First-principles data

Within PET-OMAD-S (machine-learned potential), B1 ZnO is found to have a ΔE relative to P42/mnm of 79.60 meV/atom. Within SevenNet-l3i5 (machine-learned potential), BiScBa2O6 [#123] is found to have a softest optical mode frequency at q = 0 (negative if unstable) of 71.67 1/cm. Within PBEsol, Pb2BiTaO6 [Amm2] (-2.25% biaxial strain in the (001) plane) is found to have a conduction-band effective mass of 0.53 m_0. Within r2SCAN, Zn6SeS2Te3 [P31m] is found to have a ΔEf of -0.7 eV atom⁻¹. Within CHGNet 0.3.0 (machine-learned potential), SiO2 [Ima2] (+2% biaxial strain in the (001) plane, other dimensions held) is found to have an E_strain of 5.314 meV/atom and a direction-averaged in-plane stress σip (positive for tension) of 2.319 GPa. TaVGe4 [#26] (+2% strain along [001], no Poisson relaxation) was studied in rSCAN, where its mean density of states in a window of roughly ±0.4 eV centred on EF equals 0.544 states/eV per atom. CoIrRu [#156] (-1% axial strain in the [11-20] direction) was studied in PET-OMat-S (machine-learned potential), where its volume equals 13 A^3/atom. Within PBEsol, HfTiGe2 [Pmma] (+3% biaxial strain in the (001) plane, other dimensions held) (remark: doubtful) is found to have an E_strain of 29.21 meV/atom. Within PBE, Hf2SrPbO6 [#123] (P = 3 GPa) is found to have an incompressibility of 178 GPa. Within r2SCAN+D3(BJ), HgPbSeTe [#186] (biaxial ε∥ = +1.6%, (0001) plane) is found to have a theoretical Eg^dir of 0.628 eV. Ni2PdCoGe4 [#6] (biaxial ε∥ = -3.6%, (001) plane) was studied in PBEsol, where its volume equals 13 A^3/atom. GaAl2N3 [P3m1] (-0.5% biaxial strain in the (0001) plane) was studied in PBEsol, where its conduction-band effective mass equals 0.28 m_0. SnSi3CGe3 [Cm] (+1.2% uniaxial strain along [001]) was studied in PET-MAD-S 1.6 (machine-learned potential), where its volume equals 20 A^3/atom. Within rev-vdW-DF2, GeSi3O8 [#65] (biaxial ε∥ = +1.6%, (001) plane) is found to have a conduction-band effective mass of 0.40 m_0. ZrPb2SiO6 [#38] was studied in r2SCAN, where its reciprocal of the direction-averaged inverse hole effective mass equals 0.502 m_0. Within PET-OMAD-S (machine-learned potential), CdSnSe2 [#123] (+1.2% axial strain in the [001] direction) is found to have an E_strain of 1.081 meV/atom and a tension-positive uniaxial stress of 1.203 GPa. Hf4CN3 [#47] was studied in PBEsol, where its mean density of states in a window of roughly ±0.2 eV centred on EF equals 0.284 states/eV per atom. Au2O3 [Fdd2] (+2.4% uniaxial strain along [001], other dimensions held) was studied in AM05, where its reciprocal of the direction-averaged inverse hole effective mass equals 2.305 m_0, its E_strain equals 2.015 meV/atom and its tension-positive uniaxial stress equals 1.946 GPa. PF4I [#129] was studied in PBE, where its cell length a equals 6.767 Å, its unit cell dimension c equals 5.859 Å, its density equals 2.895 g cm⁻³ and its average nearest-neighbour interatomic distance equals 1.841 Å. Within PET-MAD-S 1.6 (machine-learned potential), CaCdMg2S4 [#8] (remark: without LO-TO splitting) is found to have a highest-frequency Γ mode without LO–TO splitting of 339 1/cm. SnBiSbSe4 [R3m] was studied in rSCAN, where its conduction-band effective mass equals 0.16 m_0. Within PBEsol, a 2D form of NbSe2 is found to have a cell length a of 3.421 Å, an average nearest-neighbour interatomic distance of 2.588 Å and a thickness d from the bottommost to the topmost atom of 3.345 Å. InAuAsCl [#160] was studied in HSE06, where its theoretical band-gap energy equals 0.9 eV. Within r2SCAN+rVV10, InAgRe2 [#123] (in the Re2AgAl lattice) is found to have a mean density of states in a window of roughly ±0.2 eV centred on EF of 0.839 states/eV per atom and an average Fermi velocity of 4.151 10⁵ m/s.